{"formula": "Se1 Zr3", "sg": "I4̄, no. 82", "xc": "PET-OMat-S (machine-learned potential)", "lowest ω_opt(Γ) (< 0 if imaginary) [1/cm]": 57.19}
{"formula": "PtAl4Si", "sg": "R-3m", "xc": "PBEsol", "lowest ω_opt(Γ) (< 0 if imaginary) [1/cm]": 96.99}
{"formula": "Ga1 Hg1 Sb1 Te1", "sg": "R3m, no. 160", "xc": "PBEsol", "lowest ω_opt(Γ) (< 0 if imaginary) [1/cm]": 26.28}
{"formula": "Ni2 Ta3", "sg": "I4/mmm, no. 139", "xc": "SevenNet-0 (machine-learned potential)", "lowest ω_opt(Γ) (< 0 if imaginary) [1/cm]": 74.62}
{"formula": "N1 O2 Zr5", "sg": "C2/c, no. 15", "xc": "MACE-MPA-0 (machine-learned potential)", "lowest ω_opt(Γ) (< 0 if imaginary) [1/cm]": 95.83}
{"formula": "Al1 Cr4 Nb5", "sg": "P4/mmm, no. 123", "xc": "SevenNet-0 (machine-learned potential)", "lowest ω_opt(Γ) (< 0 if imaginary) [1/cm]": 23.33}
{"formula": "Hf4 In1 Mg1 N2", "sg": "P6̄m2, no. 187", "xc": "PBEsol", "lowest ω_opt(Γ) (< 0 if imaginary) [1/cm]": 44.86}
{"formula": "Pd4 Rh1 Ti5", "sg": "P4/mmm, no. 123", "xc": "PBEsol", "lowest ω_opt(Γ) (< 0 if imaginary) [1/cm]": 51.85}
{"formula": "Ag1 C2 Ga1 V4", "sg": "P6̄m2, no. 187", "xc": "PBEsol", "lowest ω_opt(Γ) (< 0 if imaginary) [1/cm]": 81.77}
{"formula": "Cs4 H1 I1 Te1", "sg": "I4mm, no. 107", "xc": "PBEsol", "lowest ω_opt(Γ) (< 0 if imaginary) [1/cm]": 25.22}
{"formula": "Be1 Mg1 O4 Zn2", "sg": "I4̄2m, no. 121", "xc": "SevenNet-l3i5 (machine-learned potential)", "lowest ω_opt(Γ) (< 0 if imaginary) [1/cm]": 162.7}
{"formula": "Y2ZrP3", "sg": "I4/mmm", "xc": "PBEsol", "lowest ω_opt(Γ) (< 0 if imaginary) [1/cm]": 103.5}
{"formula": "Al4 Co5 Fe1", "sg": "P4/mmm, no. 123", "xc": "r²SCAN", "lowest ω_opt(Γ) (< 0 if imaginary) [1/cm]": 106.1}
{"formula": "Au1 Ba2 N1", "sg": "R3̄m, no. 166", "xc": "MACE-MPA-0+D3(BJ) (machine-learned potential)", "lowest ω_opt(Γ) (< 0 if imaginary) [1/cm]": 58.37}
{"formula": "Au1 Ni3 Sb8", "sg": "R3̄, no. 148", "xc": "PET-OMat-S (machine-learned potential)", "lowest ω_opt(Γ) (< 0 if imaginary) [1/cm]": 67.96}
{"formula": "Al1 Ni5 Pt6", "sg": "C2/m, no. 12", "xc": "PBEsol", "lowest ω_opt(Γ) (< 0 if imaginary) [1/cm]": 64.54}
{"formula": "Hf4C3N", "sg": "P4/mmm", "xc": "PET-MAD-S 1.6 (machine-learned potential)", "lowest ω_opt(Γ) (< 0 if imaginary) [1/cm]": 98.83}
{"formula": "Ni2 Zr5", "sg": "C2/c, no. 15", "xc": "SevenNet-0 (machine-learned potential)", "lowest ω_opt(Γ) (< 0 if imaginary) [1/cm]": 45.51}
{"formula": "Ba2 S4 V1", "sg": "I4/mmm, no. 139", "xc": "MACE-MPA-0 (machine-learned potential)", "lowest ω_opt(Γ) (< 0 if imaginary) [1/cm]": -99.15}
{"formula": "Mn1 Mo2 V6", "sg": "C2/m, no. 12", "xc": "PBEsol", "lowest ω_opt(Γ) (< 0 if imaginary) [1/cm]": 146.2}
{"formula": "Co1 Ir1 Nb1", "sg": "P6₃/mmc, no. 194", "xc": "LDA", "lowest ω_opt(Γ) (< 0 if imaginary) [1/cm]": 110.8}
{"formula": "La2 Ni1 O6 Ti1", "sg": "P2₁/c, no. 14", "xc": "MACE-MPA-0+D3(BJ) (machine-learned potential)", "lowest ω_opt(Γ) (< 0 if imaginary) [1/cm]": 79.55}
{"formula": "Cr2 Sb1 Te6", "sg": "P3̄1m, no. 162", "xc": "PBEsol", "remark": "not the ground state", "lowest ω_opt(Γ) (< 0 if imaginary) [1/cm]": 47.93}
{"formula": "Cu2 Fe1 Sc8", "sg": "C2/m, no. 12", "xc": "PBEsol", "lowest ω_opt(Γ) (< 0 if imaginary) [1/cm]": 60.54}